Simulation summary

hafnon (hafnium silicate), Si-La pair (Si_Hf–La_Hf), charge -2, C1 symmetry / r2SCAN / average Si–O bond length over 3 bonds to the defect Si 1.737 Å / net spin magnetic moment 1 μB
monoclinic hafnium oxide, Cu-Si pair (Cu_i–Si_Hf), charge 0, C1 symmetry / PBEsol at r2SCAN's lattice / average Si–O bond length over 3 bonds to the defect Si 1.664 Å